Task: estimate the r²SCAN result for AuAg2Sn [I-4m2].
Answer: cell length a 4.371 Å, c-axis lattice parameter 7.930 Å, mass per unit volume 11.65 g/cm^3, mean distance to the closest neighbouring atom 2.951 Å and closest atom–atom distance 2.951 Å

Task: estimate the rVV10 result for neutral antisite W on the Mo sublattice (site 2 of 2) in monoclinic NbWMo2Se8 [Cm, No. 8] (24 atoms per supercell).
Answer: DOS within ~0.4 eV of EF 0.371 states/eV per atom

Q: What does PET-OMat-S (machine-learned potential) give for the (010) surface of PtSeTe [C2/m] (6.0 Å film)?
A: The surface energy γ is 0.68 J/m^2.

Q: What does SevenNet-0 (machine-learned potential) give for neutral antisite Li on the Ge sublattice in monoclinic Li2CoGeS4 [Pc, No. 7] (32-atom supercell, referenced to the pure elements)?
A: The formation energy is 0.60 eV.

Task: estimate the r²SCAN result for a neutral In vacancy (14-fold site) in CaPd6In6 [C2/m] (26-atom cell).
Answer: mean radial displacement of the defect's first coordination shell (positive outward) -0.062 Å and largest host-atom relaxation distance 0.478 Å

Q: What does GGA-PBEsol give for monoclinic Co3CuAl3 [Cm, No. 8] (remark: doubtful)?
A: The net spin moment is 0.34 Bohr magnetons per atom.

Task: estimate the MACE-MPA-0 (machine-learned potential) result for the neutral As self-interstitial in monoclinic In2Ga2AsSb3 [Pm, No. 6] (32-atom supercell, referenced to the pure elements).
Answer: formation energy 1.00 eV

Q: What does r²SCAN give for monoclinic Ba3La3As2PSe3 [Cm, No. 8]?
A: The cell volume per atom is 32.8 Å^3/atom.

Task: estimate the HSE result for P incorporated on the Se sublattice in orthorhombic Hf2N2Se [Immm, No. 71] (1-in-5 replacement).
Answer: cell length a 3.576 Å, b-axis lattice constant 4.097 Å, c-axis lattice parameter 11.91 Å, ⟨d⟩ from the doped site to its 4 NNs 2.754 Å and volume change per atom -0.372 %

Q: What does r²SCAN give for cubic perovskite BaFeO3 (remark: doubtful)?
A: The spin polarization near the Fermi level is 36.34 %.

Q: What does HSE give for a neutral Ti vacancy in TiV2NiSi2 [R-3m] (24-atom cell, from the pure elements) (remark: doubtful: it includes the strain energy of another functional's geometry)?
A: The formation energy is 4.14 eV.

Task: estimate the BEEF-vdW result for an orthorhombic Pb5Se4Te(100) slab [Immm, No. 71] (slab thickness = 8.7 Å).
Answer: EA 3.85 eV